First-principles data

cubic copper (#225), (111) cleavage through a layer of substitutional Sn on Cu sites, 2.01 Sn per nm² or 1 per 9 primitive cells of the plane, neutral cell, cut between atomic planes 2.06 Å apart
functional: r²SCAN+rVV10 on r²SCAN geometries
remark: the same calculation in r2SCAN missed its lab check
segregation energy per Sn atom from the bulk to the relaxed fracture surface (negative for an embrittler): -1.56 eV
relative change in relaxed work of separation with respect to the pure crystal: -13.5 %